Computed values

According to HSE06 on r2SCAN geometries, an In atom (neighbours O at 2.04, 2.11, 2.16 and 2.51 Å; nearest metal Zn at 3.05 Å; 1.94 Å from the defect) with the most spin in its sphere at an O vacancy holding one H (charge 0; as H on metal; the missing O was bonded to 2 In and 1 Zn; nearest metals In at 1.8 Å, In at 1.9 Å, Zn at 2.2 Å, Zn at 2.5 Å and In at 3.5 Å) in low-density non-crystalline InGaZnO4 (mass density 5.24 g/cm³) (remark: not checked against measurements; a learned potential made the glass; this method's Ga and In couplings were 30 to 70% too small in two measured radicals; the isotropic part lacks core polarization; this form is never the stable one in HSE06) has an isotropic ¹¹⁵In hyperfine coupling of 2823 MHz, a principal ¹¹⁵In hyperfine value (smallest in size) of 2742 MHz, a principal ¹¹⁵In hyperfine value (middle in size) of 2746 MHz and a principal ¹¹⁵In hyperfine value (largest in size) of 2981 MHz.